DFT results

MACE-MPA-0 (machine-learned potential) predicts that monoclinic BaN3Br (space group P21/m) has a Debye temperature (elastic) of 266.2 K.
DFT-PBEsol gives orthorhombic Cr2NiB2 (space group Immm) a Debye temperature (elastic) of 827.8 K.
DFT-PBEsol predicts that monoclinic Y6GeTe3Se2 (space group C2/m) has a Debye temperature (elastic) of 288.6 K.
PET-OMat-S (machine-learned potential) gives tetragonal Fe13CoIr2 (space group P4/mmm) a Debye temperature (elastic) of 423.7 K.
DFT-PBEsol gives monoclinic Pd8Zn2Sb (space group C2/m) a Debye temperature (elastic) of 279.5 K.
DFT-HSE06 gives orthorhombic ZrHf2S (space group Cmcm) a Debye temperature (elastic) of 314.2 K.
DFT-HSE06 predicts that LaMoN2 (space group P4/mmm) has a Debye temperature (elastic) of 552.9 K.
DFT-PBEsol predicts that trigonal V2W (space group P-3m1) has a Debye temperature (elastic) of 323.4 K.
DFT-PBEsol gives orthorhombic BaIrP (space group Cmce) a Debye temperature (elastic) of 237.9 K.
PET-OMat-S (machine-learned potential) predicts that monoclinic Zr5TaRu8Al2 (space group P2/m) has a Debye temperature (elastic) of 400.4 K.
SevenNet-0 (machine-learned potential) gives rhombohedral CaGaBSnO6 (space group R3) a Debye temperature (elastic) of 437.9 K.
PET-MAD-S 1.6 (machine-learned potential) predicts that monoclinic In5N2As2Sb (space group Cm) has a Debye temperature (elastic) of 255.7 K.
PET-OMAD-S+D3(BJ) (machine-learned potential) predicts that monoclinic SrHBr2 (space group Pm) has a Debye temperature (elastic) of 195.5 K.
DFT-PBEsol gives monoclinic BaAgCrTe3 (space group P21/m) a Debye temperature (elastic) of 191.3 K.
Stillinger-Weber (force field) predicts that monoclinic ordered CdS0.75Te0.25 (space group Cm) has a Debye temperature (elastic) of 280.4 K.
PET-OMat-S (machine-learned potential) predicts that monoclinic In5GeSeS3 (space group Cm) has a Debye temperature (elastic) of 223.0 K.